Computed values

With DFT (PBEsol), we obtain for the band of the Si-O stretch of O bonded to Ga and Si (mixed with the Ga-O stretch of O bonded to Ga and Si; one mode per cell) at the reacting site before the step Ga-O-H* + HfCl4 → Ga-O-HfCl3* + HCl (earlier: GaMe3 binds at O-H and loses Me as CH4, then H2O replaces the grafted group's Me with OH, releasing CH4 (twice)) on α-cristobalite SiO2(101) with 4.9 single silanols per nm² (1.6 nm² cell) (remark: not checked against measurements; another conformer than in r2SCAN+rVV10) an IR band intensity per simulation cell (electric field along the surface normal) of 160 km/mol.